First-principles data

When Y2Pd5Si2 [P4/mmm] is calculated with HSE06, the density of states within about 0.2 eV of the Fermi energy is 0.259 states/eV per atom, the G_Hill is 59.83 GPa, the aggregate Young's modulus Y (VRH) is 156.6 GPa, the C11 is 188.3 GPa, the C12 is 102.7 GPa and the C13 is 110.2 GPa.

When O4 Ti1 Zr1 [C2/m, no. 12] (-1.5% uniaxial strain along [001]) is calculated with v2-sregTM, the mh* (harmonic average over directions) is 2.833 m_e.